Computed values

According to HSE06, MoIrSi (Imma) has a calculated band gap of 0.00 eV.

According to PBEsol, VWGe (P-62m) (remark: without LO-TO splitting) has a maximum zone-center phonon frequency (no LO-TO splitting) of 313 cm⁻¹.

At the HSE06 level, ScAg₂Al₃ (P6/mmm) (remark: without LO-TO splitting) shows a maximum zone-center phonon frequency (no LO-TO splitting) of 461 cm⁻¹.

According to GW (G0W0@r2SCAN), BaSrTiTe₂Se₂ (P2₁) has a calculated band gap of 2.93 eV.

At the PBEsol level, Nb₂Ta (C2/m) (uniaxial [100] strain of +1%) (remark: doubtful: it relaxed to a cell whose proportions differ from the given one's by over 8%; without LO-TO splitting) shows a maximum zone-center phonon frequency (no LO-TO splitting) of 196 cm⁻¹.

According to LDA, Ca₄PAsBr₂ (P2/m) has a relative permittivity ε_r (electronic contribution, averaged over directions) of 6.080 and a n_∞ (orientational average) of 2.466.

At the r2SCAN level, RbNaTeCl₆ (P312) (uniaxial [1-100] strain of -2.4%) shows a minimum optical phonon frequency ω_min at the Γ point (imaginary modes negative) of 21.44 cm⁻¹, a relative permittivity ε_r (electronic contribution, averaged over directions) of 2.771 and a n_∞ (orientational average) of 1.665.

At the r2SCAN level, LuScAs₂O₈ (I-4m2) (applied [001]–[100] shear of +4.5%) shows a nearest-neighbor distance averaged over all atoms of 1.765 Å.